Simulation summary

Q: What does r2SCAN meta-GGA give for Zr substituting for Mg in chalcopyrite MgSiP2 (I-42d) (1 in 10)?
A: The lattice constant a is 5.723 Å, the lattice constant c is 10.22 Å, the mean distance from the doped site to its 4 nearest neighbours is 2.577 Å and the change in volume per atom is 0.652 %.